Computed values

Q: What does r²SCAN+rVV10 give for restructured clean β-Ga₂O₃(010) after a surface uptake of 10.2 HCl nm⁻² (1.37 nm² cell) (remark: a rebuilt layer, which a real surface needn't reach)?
A: The Q_Bader (mean) of added H bound to 1 O is 0.62 e and the average H–O bond length of added H bonded to 1 O is 0.983 Å.

Task: estimate the r²SCAN+rVV10 result for hydroxylated MgO(111), with 13.1 bridging OH per nm², after adsorbing 1.1 HCl per nm² (0.92 nm² cell).
Answer: mean Bader charge (added Cl held by hydrogen bonds alone) -0.78 e

Q: What does r²SCAN+rVV10 give for initially bare amorphous InGaZnO4, after adsorbing 3.4 HCl per nm² (1.16 nm² cell) (remark: a rebuilt layer, which a real surface needn't reach; one patch of a glass that a learned potential made)?
A: The Q_Bader (mean) of added H bound to 1 O is 0.61 e and the average H–O bond length of added H bonded to 1 O is 0.969 Å.

Task: estimate the r²SCAN+rVV10 result for initially bare α-Al2O3(1-102), after adsorbing 1.6 HF per nm² (1.22 nm² cell).
Answer: Q_Bader (mean) of added F bound to 1 Al -0.88 e and average F–Al bond length of added F bonded to 1 Al 1.718 Å